Calculated properties

hybrid DFT (HSE06) gives rock-salt PbSe (space group Fm-3m, #225) (+1.8% [001]/[110] shear strain) a mean NN distance of 3.086 Å, a minimum distance from Se to its nearest neighbors of 3.086 Å and a maximum distance from Se to its first-shell neighbors of 3.086 Å.

DFT (r2SCAN) predicts that SrSi (space group R-3m, #166) (in the unit cell of SrAl) has a mean NN distance of 2.969 Å and a mean distance d_avg of the 3 nearest atoms from the Si site of 2.601 Å.